Relaxed structures from a DFT study of interstitial H near the interface of HfO2 on GaN(0001)

They can include metastable forms and reference structures, such as a clean host or a free molecule. Learned potentials proposed many of the starting structures, and made any amorphous part.

A periodic cell (Ga75H5Hf36N75O73, charge -1), relaxed in r2SCAN:
264
Lattice="11.4785 0 0 -0.4415 11.47 0 0.3635 -0.1144 23.3649" pbc="T T T"
N 10.251 7.868 0.026
N 6.726 0.435 0.121
N 8.934 2.611 0.11
N 5.756 3.403 0.118
N 1.843 7.056 0.132
N 0.991 10.271 0.089
N 0.582 1.636 0.178
N 2.567 3.99 0.167
N 10.966 4.724 0.187
N 4.868 6.415 0.152
N 7.002 8.658 0.195
N 4.164 9.372 0.243
N 3.657 1.004 0.341
N 7.998 5.647 0.27
N 9.336 10.947 0.3
Ga 4.357 4.598 0.742
Ga 0.541 8.44 0.65
Ga 8.837 9.082 0.667
Ga 2.792 10.618 0.746
Ga 8.487 0.854 0.803
Ga 10.725 2.929 0.837
Ga 7.528 3.805 0.793
Ga 1.254 5.293 0.79
Ga 9.83 6.127 0.802
Ga 5.843 10.097 0.847
Ga 5.382 1.646 0.87
Ga 2.252 2.225 0.919
Ga 6.626 6.877 0.936
Ga 3.538 7.638 0.903
Ga -0.328 11.415 0.955
N 4.446 4.596 2.741
N 0.511 8.411 2.68
N 8.89 9.153 2.692
N 2.731 10.691 2.748
N 8.475 0.777 2.763
N 5.379 1.556 2.805
N 2.274 2.272 2.85
N 10.679 3.015 2.804
N 7.576 3.831 2.765
N 1.358 5.341 2.765
N 9.775 6.122 2.768
N 6.668 6.875 2.844
N 3.576 7.643 2.832
N 5.833 9.992 2.803
N -0.371 11.435 2.858
Ga 6.715 0.29 3.427
Ga 3.614 0.993 3.411
Ga 8.904 2.552 3.414
Ga 5.796 3.352 3.397
Ga 2.695 4.082 3.404
Ga 11.084 4.823 3.399
Ga 8.023 5.608 3.422
Ga 4.891 6.357 3.428
Ga 1.792 7.128 3.389
Ga 10.228 7.914 3.361
Ga 7.144 8.684 3.396
Ga 4.06 9.44 3.395
Ga 0.983 10.155 3.4
Ga 9.318 10.922 3.395
Ga 0.507 1.76 3.463
N 10.223 7.903 5.338
N 6.712 0.257 5.371
N 3.615 1.005 5.361
N 0.506 1.774 5.401
N 8.907 2.543 5.376
N 5.814 3.324 5.352
N 2.714 4.08 5.366
N 11.097 4.833 5.368
N 8.02 5.609 5.375
N 4.921 6.369 5.375
N 1.819 7.129 5.356
N 7.143 8.664 5.358
N 4.056 9.424 5.357
N 0.962 10.177 5.362
N 9.335 10.941 5.354
Ga 11.544 -0.021 5.988
Ga 8.475 0.753 6.009
Ga 5.383 1.528 5.975
Ga 2.286 2.282 5.978
Ga 10.668 3.058 6.026
Ga 7.583 3.821 5.994
Ga 4.486 4.587 5.99
Ga 1.383 5.348 5.996
Ga 9.788 6.123 5.998
Ga 6.689 6.887 6
Ga 3.59 7.644 5.985
Ga 0.5 8.4 6
Ga 8.902 9.166 6.01
Ga 5.82 9.937 5.992
Ga 2.73 10.691 5.987
N 11.546 -0.003 7.941
N 5.4 1.512 7.915
N 2.293 2.277 7.921
N 7.599 3.814 7.945
N 4.508 4.579 7.935
N 3.594 7.637 7.947
N 5.819 9.928 7.943
N 2.73 10.695 7.933
N 8.482 0.742 7.962
N 10.683 3.059 7.997
N 1.394 5.343 7.962
N 9.787 6.119 7.963
N 6.69 6.886 7.961
N 0.498 8.4 7.956
N 8.903 9.174 7.967
Ga 3.635 1.016 8.543
Ga 5.829 3.287 8.55
Ga 2.743 4.056 8.534
Ga 0.954 10.198 8.548
Ga 6.709 0.234 8.584
Ga 0.546 1.763 8.589
Ga 8.905 2.523 8.586
Ga 11.106 4.86 8.621
Ga 8.016 5.607 8.582
Ga 4.92 6.365 8.588
Ga 1.831 7.135 8.583
Ga 10.207 7.901 8.627
Ga 7.14 8.672 8.624
Ga 4.055 9.423 8.574
Ga 9.364 10.945 8.636
N 6.726 0.221 10.527
N 3.666 1.024 10.469
N 5.851 3.264 10.481
N 2.78 4.037 10.464
N 8.002 5.598 10.528
N 4.042 9.427 10.522
N 0.954 10.213 10.476
N 0.58 1.774 10.559
N 8.912 2.508 10.554
N 11.119 4.868 10.625
N 4.897 6.359 10.553
N 1.81 7.128 10.555
N 10.199 7.905 10.579
N 7.133 8.681 10.574
N 9.389 10.952 10.598
Ga 2.38 2.277 11.14
Ga 10.696 3.043 11.07
Ga 7.581 3.805 11.095
Ga 4.537 4.531 11.119
Ga 1.481 5.289 11.096
Ga 6.689 6.896 11.146
Ga 0.485 8.462 11.092
Ga 2.723 10.726 11.073
Ga 11.597 -0.014 11.242
Ga 8.466 0.701 11.181
Ga 5.419 1.5 11.184
Ga 3.576 7.664 11.16
Ga 5.786 9.95 11.225
Ga 9.732 6.142 11.271
Ga 8.891 9.175 11.338
O 10.632 2.824 12.92
O 4.789 4.155 12.928
O 2.084 5.266 12.885
O 0.643 8.634 12.948
H 8.851 9.275 12.886
O 2.512 11.031 12.851
O 5.422 1.24 12.987
O 2.5 2.401 13.029
O 7.598 3.739 12.984
O 9.302 6.273 13.034
O 6.437 6.873 12.982
O 3.401 7.874 13.029
O 0.35 0.071 13.1
O 8.351 0.692 13.097
O 5.643 9.939 13.072
Hf 1.536 7.04 13.861
Hf 0.672 1.902 14.012
Hf 8.895 2.533 13.97
Hf 6.368 5.073 14.12
Hf 5.151 8.05 14.111
Hf 3.947 0.765 14.173
Hf 3.272 4.301 14.278
Hf 1.217 10.167 14.331
O 4.671 5.997 14.573
O 11.471 5.955 14.571
Hf 6.867 11.118 14.557
O 6.792 9.071 14.936
Hf 9.426 6.205 14.966
O 3.092 10.402 15.141
O 1.908 0.797 15.167
O 1.416 3.417 15.194
O 9.281 4.089 15.232
O 10.476 1.669 15.317
O 3.979 2.5 15.417
O 2.429 5.893 15.365
O 1.385 8.291 15.42
O 7.444 6.184 15.537
O 5.607 0.327 15.553
O 7.782 1.785 15.564
O 11.273 10.112 15.73
O 6.081 4.002 15.797
O 9.514 8.135 15.906
O 8.437 10.799 15.93
O 4.397 8.295 15.989
Hf 0.687 5.048 16.346
Hf 10.721 0.082 16.662
Hf 5.876 2.137 16.743
Hf 7.737 8.881 16.653
O 10.427 6.142 16.848
Hf 2.511 2.172 16.94
Hf 4.091 10.231 16.912
Hf 9.109 2.884 16.999
Hf 3.146 7.017 16.978
Hf 11.252 8.274 17.001
O 2.396 4.273 17.298
O 4.669 5.703 17.311
O 6.103 10.008 17.263
H 8.874 4.698 17.377
O 0.798 1.306 17.532
Hf 6.69 5.31 17.476
O 1.147 6.733 17.462
O 3.524 0.47 17.643
O 11.059 3.77 17.572
O 2.601 8.926 17.727
O 7.308 3.209 17.766
O 6.975 7.401 17.847
O 9.775 1.273 18.092
O 4.311 2.713 18.129
O 10.685 10.022 18.134
O 6.138 0.89 18.399
O 8.197 9.571 18.65
Hf 10.021 5.415 18.763
Hf 3.721 4.595 18.852
O 10.354 7.476 19.037
O 4.383 10.163 19.045
O 8.123 5.668 19.086
Hf 11.484 2.32 19.185
O 3.162 6.629 19.155
Hf 6.427 10.598 19.21
O 5.741 4.748 19.28
O 1.93 3.083 19.418
Hf 4.352 0.89 19.639
O 9.906 3.563 19.68
Hf 7.841 7.584 19.731
Hf 2.897 8.895 19.701
Hf 9.699 10.455 19.876
O 11.456 0.555 20.222
O 2.31 10.685 20.329
O 6.405 8.893 20.408
O 8.413 0.151 20.46
O 5.527 2.416 20.746
O 1.366 7.893 20.739
O 5.791 0.005 20.87
O 9.069 8.707 20.935
O 3.817 4.645 21.003
O 9.982 5.835 21.045
O 1.234 5.186 21.097
O 2.884 1.487 21.2
Hf 6.089 4.334 21.162
O 6.793 6.458 21.219
Hf 10.854 7.729 21.163
O 3.989 8.012 21.168
O 11.177 9.821 21.18
O 11.567 2.804 21.314
O 7.884 3.403 21.324
Hf 2.668 6.424 21.414
Hf 7.135 1.325 21.531
Hf 2.023 3.34 21.518
Hf 1.422 -0.077 21.567
Hf 9.932 3.9 21.699
Hf 5.767 8.034 22.081
H 8.245 5.751 22.64
H 9.77 10.859 22.649
H 3.98 1.007 22.689

A periodic cell (Ga75H5Hf36N75O73, charge -1), relaxed in r2SCAN:
264
Lattice="11.4785 0 0 -0.4415 11.47 0 0.3635 -0.1144 23.3649" pbc="T T T"
N 6.722 0.412 0.085
N 8.953 2.596 0.091
N 5.781 3.37 0.089
N 2.57 3.967 0.113
N 4.894 6.375 0.127
N 1.837 7.019 0.14
N 10.252 7.865 0.107
N 0.999 10.245 0.117
N 0.571 1.583 0.195
N 10.98 4.719 0.157
N 7.001 8.63 0.215
N 4.165 9.341 0.218
N 8.01 5.632 0.28
N 9.332 10.919 0.329
N 3.672 0.971 0.375
Ga 4.372 4.562 0.719
Ga 0.556 8.421 0.703
Ga 8.819 9.07 0.722
Ga 8.486 0.84 0.785
Ga 10.736 2.906 0.821
Ga 7.55 3.781 0.784
Ga 1.264 5.254 0.797
Ga 9.837 6.102 0.83
Ga 5.841 10.072 0.844
Ga 2.8 10.589 0.77
Ga 5.397 1.62 0.873
Ga 2.248 2.196 0.897
Ga 6.63 6.854 0.948
Ga 3.555 7.6 0.888
Ga -0.335 11.38 0.989
N 4.443 4.57 2.723
N 0.513 8.388 2.711
N 8.882 9.132 2.728
N 8.469 0.758 2.755
N 5.381 1.536 2.808
N 2.269 2.254 2.835
N 10.678 3 2.795
N 7.577 3.812 2.76
N 1.357 5.314 2.765
N 9.777 6.098 2.787
N 3.576 7.617 2.819
N 5.827 9.972 2.801
N 2.729 10.663 2.764
N 6.665 6.853 2.854
N -0.375 11.41 2.888
Ga 6.714 0.269 3.433
Ga 3.61 0.976 3.409
Ga 8.903 2.531 3.414
Ga 5.796 3.332 3.397
Ga 2.695 4.056 3.406
Ga 11.084 4.798 3.416
Ga 8.02 5.585 3.435
Ga 4.887 6.33 3.429
Ga 1.795 7.101 3.403
Ga 10.223 7.892 3.388
Ga 7.132 8.663 3.417
Ga 4.058 9.415 3.406
Ga 0.981 10.134 3.431
Ga 9.308 10.907 3.417
Ga 0.504 1.744 3.466
N 6.703 0.237 5.376
N 3.601 0.989 5.361
N 0.495 1.761 5.407
N 8.899 2.524 5.379
N 5.803 3.309 5.352
N 2.702 4.064 5.365
N 11.087 4.816 5.381
N 8.011 5.592 5.387
N 4.908 6.353 5.374
N 1.808 7.11 5.368
N 10.213 7.884 5.361
N 7.132 8.648 5.375
N 4.047 9.404 5.362
N 0.951 10.157 5.386
N 9.322 10.922 5.373
Ga 8.463 0.736 6.025
Ga 5.371 1.511 5.974
Ga 2.274 2.268 5.988
Ga 10.658 3.042 6.043
Ga 7.573 3.802 6.001
Ga 4.472 4.573 5.995
Ga 1.372 5.329 6.016
Ga 9.778 6.105 6.023
Ga 6.675 6.871 6.013
Ga 3.579 7.628 6
Ga 0.488 8.38 6.028
Ga 8.891 9.147 6.038
Ga 5.807 9.919 6.01
Ga 2.723 10.673 6
Ga 11.091 11.436 6.003
N 5.381 1.495 7.912
N 2.275 2.272 7.931
N 7.581 3.796 7.949
N 4.482 4.576 7.934
N 2.716 10.679 7.943
N 11.528 -0.011 7.954
N 8.466 0.722 7.977
N 10.666 3.051 8.015
N 1.37 5.331 7.979
N 9.769 6.103 7.988
N 6.669 6.879 7.971
N 3.574 7.631 7.955
N 0.475 8.384 7.986
N 8.892 9.154 7.999
N 5.799 9.913 7.958
Ga 3.614 1.004 8.543
Ga 5.8 3.278 8.536
Ga 6.687 0.218 8.597
Ga 0.529 1.754 8.608
Ga 8.889 2.505 8.598
Ga 2.723 4.052 8.558
Ga 7.989 5.594 8.589
Ga 4.895 6.362 8.603
Ga 1.818 7.121 8.607
Ga 4.038 9.409 8.61
Ga 0.937 10.191 8.563
Ga 11.087 4.85 8.663
Ga 10.189 7.875 8.678
Ga 7.12 8.664 8.65
Ga 9.351 10.929 8.66
N 6.695 0.208 10.538
N 3.636 1.016 10.461
N 5.803 3.261 10.454
N 2.759 4.046 10.49
N 7.947 5.585 10.529
N 0.93 10.217 10.486
N 0.561 1.77 10.576
N 8.889 2.483 10.565
N 4.862 6.369 10.557
N 1.794 7.118 10.565
N 7.112 8.684 10.601
N 4.021 9.417 10.559
N 9.376 10.934 10.626
N 11.088 4.864 10.678
N 10.181 7.865 10.654
Ga 2.367 2.277 11.143
Ga 10.671 3.029 11.098
Ga 7.534 3.778 11.064
Ga 4.526 4.544 11.13
Ga 0.487 8.458 11.105
Ga 2.703 10.723 11.092
Ga 8.434 0.67 11.194
Ga 5.388 1.502 11.161
Ga 1.468 5.294 11.153
Ga 6.642 6.9 11.155
Ga 3.54 7.657 11.237
Ga 11.582 -0.014 11.277
Ga 9.649 6.099 11.342
Ga 5.76 9.947 11.288
Ga 8.871 9.16 11.371
O 10.606 2.781 12.943
O 7.487 3.619 12.921
O 4.84 4.29 12.945
O 2.058 5.326 12.949
O 0.828 8.725 12.913
H 8.848 9.23 12.923
O 2.521 11.086 12.862
O 5.365 1.33 12.961
O 2.496 2.442 13.026
O 6.369 6.918 12.988
O 0.352 0.097 13.144
O 8.308 0.6 13.109
O 9.019 6.043 13.085
O 3.392 7.855 13.089
O 5.642 9.965 13.138
Hf 8.82 2.472 13.921
Hf 0.723 1.945 14.018
Hf 1.194 6.982 13.959
Hf 6.583 5.145 14.098
H 10.765 7.546 14.114
Hf 3.953 0.836 14.184
Hf 5.064 8.017 14.189
Hf 3.385 4.413 14.324
Hf 1.27 10.192 14.325
O 11.414 5.475 14.634
Hf 6.888 11.056 14.635
O 4.759 6.025 14.676
Hf 9.554 6.258 14.978
O 6.787 8.994 14.974
O 1.94 0.801 15.149
O 8.882 4.089 15.075
O 3.128 10.408 15.143
O 1.576 3.337 15.294
O 10.478 1.838 15.381
O 2.362 5.922 15.409
O 4.05 2.549 15.467
O 1.399 8.246 15.488
O 5.583 0.379 15.551
O 7.77 1.691 15.55
O 7.513 6.374 15.612
O 6.097 4.115 15.773
O -0.116 10.183 15.809
O 8.553 10.684 15.873
O 4.277 8.357 16.151
Hf 0.715 4.874 16.386
O 9.688 7.944 16.35
Hf 7.802 8.783 16.646
Hf 10.693 0.166 16.677
Hf 6.019 2.235 16.683
Hf 9.346 3.138 16.899
O 9.974 5.244 16.863
Hf 4.205 10.371 16.856
Hf 2.543 2.204 17.028
Hf 2.969 7.096 16.996
O 6.243 10.156 17.138
Hf -0.004 8.604 17.188
O 4.665 5.845 17.319
O 2.451 4.35 17.409
Hf 6.703 5.463 17.406
O 0.856 1.197 17.546
O 0.694 6.58 17.502
O 7.537 3.442 17.622
O 11.367 3.567 17.637
O 3.564 0.496 17.699
O 6.858 7.503 17.945
O 2.069 8.883 17.86
O 9.801 1.417 18.057
O 4.44 2.819 18.117
O 10.652 10.211 18.214
O 6.126 0.915 18.352
O 8.209 9.557 18.67
Hf 3.861 4.732 18.813
O 8.419 5.81 18.822
Hf 10.386 5.623 18.851
O 4.437 9.83 18.858
O 3.068 6.709 19.078
Hf 11.527 2.233 19.197
O 10.442 7.647 19.159
Hf 6.393 10.566 19.156
O 2.141 2.69 19.34
O 5.896 4.85 19.258
Hf 4.337 1.148 19.605
O 10.079 3.721 19.65
Hf 7.919 7.594 19.721
Hf 2.865 8.911 19.706
Hf 9.649 10.466 19.959
O 11.398 0.555 20.341
O 2.335 10.699 20.347
O 8.367 0.164 20.437
O 6.449 8.933 20.458
O 5.714 0.056 20.743
O 5.548 2.506 20.699
O 1.359 5.111 20.749
O 1.359 7.891 20.854
O 3.915 4.702 20.966
O 9.039 8.745 21.024
O 10.053 5.893 21.094
O 4.011 7.91 21.128
Hf 6.165 4.408 21.16
O 6.898 6.463 21.19
O 2.966 1.464 21.349
O 11.681 2.846 21.302
O 7.938 3.41 21.279
Hf 10.846 7.821 21.299
O 11.171 9.852 21.256
Hf 2.144 3.327 21.422
Hf 2.638 6.43 21.425
Hf 7.091 1.328 21.494
Hf 1.45 -0.071 21.617
Hf 9.995 3.923 21.671
Hf 5.786 8.023 22.061
H 3.983 0.96 22.72
H 8.278 5.753 22.652
H 9.8 10.807 22.683

A periodic cell (Ga75H5Hf36N75O73, net moment 1 μB), relaxed in r2SCAN:
264
Lattice="11.4785 0 0 -0.4415 11.47 0 0.3635 -0.1144 23.3649" pbc="T T T"
N 10.298 7.92 0.042
N 6.743 0.471 0.132
N 8.946 2.679 0.132
N 5.773 3.442 0.148
N 1.031 10.325 0.093
N 0.656 1.765 0.176
N 4.922 6.456 0.175
N 7.073 8.693 0.188
N 4.217 9.419 0.218
N 3.681 1.056 0.337
N 2.631 4.046 0.262
N 8.039 5.676 0.253
N 1.93 7.147 0.268
N 9.38 11.027 0.28
N 11.082 4.833 0.448
Ga 0.592 8.492 0.682
Ga 8.895 9.152 0.673
Ga 2.842 10.661 0.741
Ga 8.504 0.903 0.8
Ga 10.744 2.949 0.82
Ga 7.527 3.855 0.826
Ga 4.416 4.649 0.796
Ga 9.824 6.239 0.817
Ga 5.886 10.125 0.84
Ga 0.165 0.04 0.912
Ga 5.406 1.69 0.89
Ga 1.411 5.399 0.916
Ga 3.624 7.718 0.947
Ga 2.316 2.285 0.987
Ga 6.677 6.922 0.951
N 0.532 8.469 2.706
N 8.919 9.21 2.689
N 2.76 10.737 2.743
N 0.094 0.033 2.824
N 8.495 0.829 2.755
N 5.398 1.598 2.818
N 10.696 3.081 2.786
N 7.592 3.882 2.779
N 4.48 4.649 2.783
N 9.794 6.173 2.773
N 5.863 10.038 2.798
N 2.304 2.317 2.897
N 1.404 5.4 2.858
N 6.702 6.926 2.851
N 3.625 7.703 2.87
Ga 6.738 0.334 3.432
Ga 3.641 1.028 3.434
Ga 8.919 2.601 3.411
Ga 5.816 3.39 3.418
Ga 2.734 4.127 3.448
Ga 11.109 4.88 3.416
Ga 8.042 5.654 3.437
Ga 1.831 7.204 3.418
Ga 10.25 7.974 3.372
Ga 7.172 8.738 3.399
Ga 4.093 9.499 3.413
Ga 0.999 10.219 3.393
Ga 9.345 10.98 3.384
Ga 0.522 1.814 3.462
Ga 4.927 6.412 3.454
N 10.218 7.948 5.341
N 9.332 10.985 5.344
N 6.714 0.301 5.376
N 3.62 1.042 5.376
N 0.495 1.815 5.395
N 8.903 2.583 5.364
N 5.82 3.358 5.364
N 2.719 4.115 5.393
N 11.091 4.874 5.373
N 8.02 5.65 5.38
N 4.933 6.416 5.393
N 1.825 7.181 5.375
N 7.146 8.712 5.357
N 4.064 9.473 5.368
N 0.959 10.225 5.352
Ga 11.535 0.016 5.983
Ga 8.475 0.796 6.01
Ga 5.385 1.567 5.991
Ga 2.277 2.313 5.973
Ga 10.654 3.095 6.02
Ga 7.585 3.86 5.997
Ga 4.494 4.628 5.984
Ga 1.381 5.391 5.991
Ga 9.784 6.168 5.999
Ga 6.7 6.939 6.008
Ga 3.596 7.692 5.99
Ga 0.497 8.447 5.994
Ga 8.896 9.213 6.016
Ga 5.826 9.982 6
Ga 2.725 10.728 5.986
N 11.511 0.011 7.931
N 5.375 1.554 7.938
N 2.253 2.294 7.911
N 7.58 3.851 7.942
N 4.488 4.617 7.912
N 3.578 7.676 7.947
N 0.472 8.428 7.945
N 2.704 10.719 7.925
N 8.457 0.782 7.965
N 10.635 3.078 7.98
N 1.366 5.367 7.952
N 9.763 6.154 7.952
N 6.685 6.936 7.964
N 8.871 9.21 7.976
N 5.804 9.971 7.95
Ga 3.597 1.037 8.523
Ga 5.808 3.349 8.541
Ga 2.727 4.075 8.487
Ga 0.927 10.22 8.536
Ga 6.692 0.273 8.59
Ga 0.49 1.783 8.559
Ga 8.862 2.557 8.61
Ga 11.065 4.872 8.584
Ga 7.996 5.64 8.578
Ga 4.912 6.396 8.551
Ga 1.805 7.162 8.557
Ga 10.181 7.933 8.615
Ga 4.039 9.464 8.565
Ga 9.326 10.979 8.643
Ga 7.111 8.718 8.653
N 2.752 4.028 10.41
N 6.682 0.277 10.542
N 3.597 1.029 10.453
N 0.479 1.766 10.516
N 5.803 3.361 10.472
N 7.97 5.629 10.519
N 4.891 6.378 10.492
N 1.777 7.126 10.53
N 4.015 9.466 10.511
N 0.914 10.212 10.463
N 8.828 2.538 10.591
N 11.049 4.85 10.566
N 10.157 7.923 10.561
N 7.065 8.736 10.63
N 9.317 10.976 10.607
Ga 2.268 2.271 11.042
Ga 1.405 5.264 10.968
Ga 5.359 1.587 11.071
Ga 10.626 3.043 11.079
Ga 7.523 3.865 11.147
Ga 4.471 4.596 11.099
Ga 6.658 6.91 11.129
Ga 3.575 7.668 11.067
Ga 0.445 8.46 11.083
Ga 2.666 10.728 11.063
Ga 11.539 -0.032 11.209
Ga 8.415 0.729 11.25
Ga 9.71 6.151 11.231
Ga 5.719 10.039 11.256
Ga 8.861 9.191 11.351
O 1.842 5.069 12.752
O 5.347 1.649 12.867
O 2.162 2.314 12.916
O 10.486 2.729 12.931
O 3.551 7.708 12.901
O 0.631 8.538 12.93
H 8.871 9.252 12.895
O 2.568 10.911 12.886
O 4.582 4.431 12.988
O 9.356 6.158 13.002
O 6.446 6.849 12.973
O 7.487 3.839 13.067
O -0.135 11.389 13.058
O 8.306 0.698 13.196
O 5.418 10.261 13.169
Hf 1.606 6.912 13.648
Hf 4.334 0.488 14.015
Hf 0.447 1.702 14.02
Hf 8.765 2.606 13.996
Hf 5.286 8.24 13.994
Hf 2.943 3.866 14.053
Hf 6.146 5.16 14.205
Hf 1.275 10.042 14.389
O 0.036 6.025 14.633
O 7.023 9.074 14.844
Hf 9.457 6.108 14.922
O 4.867 6.461 14.942
Hf 7.128 11.119 14.851
O 2.073 8.217 15.023
O 2.519 5.562 15.127
O 3.749 2.167 15.193
O 1.249 3.219 15.19
O 9.377 3.992 15.338
O 2.962 10.65 15.341
O 1.277 0.5 15.412
O 10.366 1.584 15.416
O 5.716 0.384 15.565
O 7.503 5.924 15.61
O 7.805 1.723 15.653
O 9.513 7.98 15.727
O 5.72 3.996 15.842
O 4.581 8.655 15.806
O 0.007 9.625 15.915
O 8.749 10.688 15.999
Hf 0.718 4.971 16.297
Hf 3.303 7.125 16.368
Hf 11.115 -0.074 16.679
Hf 7.897 8.821 16.7
Hf 5.928 2.171 16.823
Hf 2.541 2.033 16.88
O 10.388 5.969 16.936
Hf 4.187 10.272 16.946
Hf 9.262 2.635 17.002
O 1.293 6.764 17.056
O 6.298 10.206 17.118
Hf 11.063 8.004 17.198
O 2.299 4.058 17.286
Hf 6.505 5.371 17.422
O 4.458 5.836 17.442
O 7.457 3.357 17.578
O 10.993 3.715 17.636
O 3.541 0.41 17.744
O 2.861 8.74 17.651
O 0.932 1.271 17.794
O 6.738 7.46 17.799
H 9.197 7.809 18.015
O 9.917 1.075 18.099
O 4.232 2.683 18.098
O 10.745 9.91 18.237
O 6.172 0.97 18.47
O 8.167 9.661 18.647
O 8.202 5.653 18.768
Hf 3.525 4.638 18.854
Hf 10.111 5.341 18.876
O 4.502 10.028 19.004
O 5.655 4.679 19.231
O 11.138 7.088 19.179
Hf 6.457 10.625 19.183
Hf 11.503 2.304 19.314
O 2.843 6.469 19.457
O 1.754 3.421 19.639
Hf 7.757 7.554 19.595
Hf 2.983 8.702 19.635
Hf 4.3 0.853 19.675
O 9.772 3.42 19.653
Hf 9.701 10.444 19.866
O 2.395 10.565 20.249
O 11.455 0.546 20.348
O 8.391 0.151 20.498
O 6.526 8.943 20.46
O 9.232 8.481 20.612
O 5.401 2.367 20.797
O 5.738 -0.05 20.876
O 9.945 5.717 21.047
O 1.517 7.999 21.01
O 2.766 1.463 21.091
Hf 5.933 4.292 21.125
O 3.776 4.576 21.07
O 6.796 6.408 21.12
O 4.128 7.926 21.117
Hf 11.011 7.647 21.169
O 11.145 9.756 21.198
O 7.747 3.312 21.272
O 11.437 2.884 21.411
Hf 7.054 1.268 21.529
Hf 2.737 6.4 21.547
Hf 1.066 11.224 21.493
Hf 9.691 3.807 21.636
Hf 1.936 3.32 21.689
O 1.161 5.249 21.706
Hf 5.851 8.025 22.068
H 8.26 5.796 22.629
H 9.804 10.957 22.63
H 4.003 1.071 22.689
